r²SCAN+SOC predicts that Mo3Nb2W4 in P-3m1 has an enthalpy of formation of -0.03 eV per atom.
PET-OMat-S (machine-learned potential) gives Sc4Ta4Sn3Ge in I4mm (remark: without LO-TO splitting) a highest Γ-point phonon frequency of 249 cm^-1.
vdW-DF3-opt2 predicts that Br2F4Rb2S in I4/mmm (on the lattice of Rb2SeF4Br2) has a calculated direct gap E_g,dir of 1.438 eV.
DFT-PBEsol predicts that Ca2MgSe3 in P-3m1 has a mean atomic volume of 23.6 Å^3/atom.
GFN1-xTB (tight binding) gives B2NP in Pmc21 (-1.2% biaxial strain in the (100) plane) a total energy per atom referenced to zero strain of 5.069 meV/atom and a mean biaxial stress (tension positive) of -7.845 GPa.
MS-PBEl gives Br4CsHfI2Rb in Cm an enthalpy of formation of -1.60 eV per atom.
LMBJ gives ordered Ba0.8Ca0.2S in I4/mmm a m_h* (harmonic average over directions) of 0.901 m0.
AM05 gives CaNbO6Ta in Cm an electron effective mass m* of 1.40 m0.